DFT results

Q: What does GGA-PBEsol give for the calcium fluoride CaF2 (Fm-3m) (+3% (110) biaxial strain)?
A: The minimum optical phonon frequency ω_min at the Γ point (imaginary modes negative) is 196.8 cm⁻¹, the Tr(κ_L)/3 at 300 K is 5.167 W/(m·K) and the isotopically pure lattice thermal conductivity κ_pure at 300 K, averaged over x, y and z is 5.180 W/(m·K).
Experiment gives unstrained CaF2 (Fm-3m) a thermal conductivity of 9.7 W/(m K).